Computed values

At the r2SCAN level, tetragonal Al2 Pd1 Ta1 (P4/mmm) shows a real part of the relative permittivity at 633 nm of 2.4 and an imaginary relative permittivity (2nk) at 633 nm of 21.

According to r2SCAN, PtInGa (Pnma) has a real part of the relative permittivity at 633 nm of -13 and an imaginary relative permittivity (2nk) at 633 nm of 6.5.

According to r2SCAN, Sc4BBr2Cl3 (C2/m) has a real part of the relative permittivity at 633 nm of 5.2 and an imaginary relative permittivity (2nk) at 633 nm of 7.9.

According to r2SCAN, tetragonal Pd9 Ti2 Y1 (P4/mmm) has a real part of the relative permittivity at 633 nm of -0.72 and an imaginary relative permittivity (2nk) at 633 nm of 44.

According to r2SCAN, triclinic La1 Mg1 N3 (P-1) has a real part of the relative permittivity at 633 nm of 3.5 and an imaginary relative permittivity (2nk) at 633 nm of 1.5.

At the r2SCAN level, orthorhombic Ge1 Se2 Y3 (Immm) shows a real part of the relative permittivity at 633 nm of 7.0 and an imaginary relative permittivity (2nk) at 633 nm of 7.2.

According to r2SCAN, cubic Ir4 Sr3 Zn4 (I-43m) has a real part of the relative permittivity at 633 nm of -11 and an imaginary relative permittivity (2nk) at 633 nm of 21.

According to r2SCAN, orthorhombic La3 Pt2 Zn9 (Immm) has a real part of the relative permittivity at 633 nm of -6.9 and an imaginary relative permittivity (2nk) at 633 nm of 18.

At the r2SCAN level, orthorhombic Bi1 O5 Rh2 (Pnma) shows a real part of the relative permittivity at 633 nm of 7.3 and an imaginary relative permittivity (2nk) at 633 nm of 3.2.

According to r2SCAN, orthorhombic Ca2 Ge2 Ni2 Rh1 (Pmma) has a real part of the relative permittivity at 633 nm of -4.3 and an imaginary relative permittivity (2nk) at 633 nm of 16.

According to r2SCAN, Ba2Al2Ge2P (C2/m) has a real part of the relative permittivity at 633 nm of 9.2 and an imaginary relative permittivity (2nk) at 633 nm of 10.

According to r2SCAN, tetragonal Al1 Au1 Nb1 (I4mm) has a real part of the relative permittivity at 633 nm of 1.6 and an imaginary relative permittivity (2nk) at 633 nm of 24.

According to r2SCAN, Y2Cu2Sn (P4/mbm) has a real part of the relative permittivity at 633 nm of 3.6 and an imaginary relative permittivity (2nk) at 633 nm of 15.

At the r2SCAN level, orthorhombic Hf1 Ni1 Si1 (Pnma) shows a real part of the relative permittivity at 633 nm of 2.4 and an imaginary relative permittivity (2nk) at 633 nm of 23.

According to r2SCAN, monoclinic La3 Mg1 (C2/m) has a real part of the relative permittivity at 633 nm of -16 and an imaginary relative permittivity (2nk) at 633 nm of 23.

At the r2SCAN level, cubic Cu1 Pt1 Rh1 Sn1 (F-43m) shows a real part of the relative permittivity at 633 nm of -4.6 and an imaginary relative permittivity (2nk) at 633 nm of 14.

At the r2SCAN level, hexagonal Cu1 Zn15 (P-6m2) shows a real part of the relative permittivity at 633 nm of -19 and an imaginary relative permittivity (2nk) at 633 nm of 54.

At the r2SCAN level, cubic Er1 Ga3 (Pm-3m) shows a real part of the relative permittivity at 633 nm of -13 and an imaginary relative permittivity (2nk) at 633 nm of 35.

At the r2SCAN level, hexagonal La1 Mg1 Pt1 (P-62m) shows a real part of the relative permittivity at 633 nm of -7.8 and an imaginary relative permittivity (2nk) at 633 nm of 17.

According to r2SCAN, tetragonal Ge2 N1 Sc4 (I4/mmm) has a real part of the relative permittivity at 633 nm of 7.9 and an imaginary relative permittivity (2nk) at 633 nm of 18.

According to r²SCAN+rVV10, tetragonal Bi1 Y2 (I4/mmm) has a real part of the relative permittivity at 633 nm of 5.5 and an imaginary relative permittivity (2nk) at 633 nm of 9.3.

At the r2SCAN level, monoclinic Al1 Ge1 Sc2 (P2_1/m) shows a real part of the relative permittivity at 633 nm of 6.3 and an imaginary relative permittivity (2nk) at 633 nm of 14.

According to r2SCAN, Ca3Au3Al8 (C2/m) has a real part of the relative permittivity at 633 nm of -4.2 and an imaginary relative permittivity (2nk) at 633 nm of 25.

According to r2SCAN, monoclinic Ca2 Pt1 Sn2 (C2/m) has a real part of the relative permittivity at 633 nm of 0.43 and an imaginary relative permittivity (2nk) at 633 nm of 14.